Computed values

We ran r2SCAN+rVV10 on a polar o-phase (Pca21) HfO2 (011) film with 12 layers of metal ions and vacuum on both sides (polar axis c, with 1 × (OH⁻ added on the positive face and H⁺ added on the negative face) per 37 Å² cell) (remark: not checked against measurements) and found that its surface energy (mean of both faces, relative to the crystal and free H2O at 0 K) is 1.48 J/m2, its energy relative to the bulk monoclinic (P21/c) phase and free H2O at 0 K is 330.3 meV per cation, its energy of the crystal that it was cut from relative to the bulk monoclinic (P21/c) phase is 44.8 meV per cation and its energy change from the bare film (per pair of charges put on the faces, taking up H2O, negative if favorable) is -4.283 eV. We ran HSE06 on r2SCAN+rVV10 geometries on a free-standing (210) slab of antipolar orthorhombic (Pbca) Hf0.5Zr0.5O2 with 3 cation layers (indexed on a 10.0 × 5.2 × 5.1 Å cell, Hf and Zr in alternate planes, bare) (remark: not checked against measurements; it may have no barrier to the lower form; only metastable) and found that its surface energy (mean of both faces) is 1.76 J/m2, its energy relative to the bulk monoclinic (P21/c) phase is 1403.6 meV per cation and its magnitude of the difference between its faces' vacuum levels is 0.01 eV. When a free-standing (010) film of 6 cation layers cut from monoclinic (P21/c) ZrO2 (2×1 cell, bare) is calculated with PBEsol on r2SCAN+rVV10 geometries (remark: not checked against measurements), the surface energy (mean of both faces) is 1.33 J/m2, the energy relative to the bulk monoclinic (P21/c) phase is 371.0 meV per cation and the magnitude of the difference between its faces' vacuum levels is 0.00 eV.